Crystal  Theory  Result
Zr3Si2/Si(100) contact, with La segregated at the interface  DFT (r2SCAN)  interfacial energy γ 0.56 J/m^2
P-3m1 ThCu2P2(0001) on P4mm BaTiO3(100)  r2SCAN+rVV10  work of interfacial separation 0.91 J/m^2; shortest interatomic distance across the interface 2.04 angstrom; interface dipole barrier 0.10 eV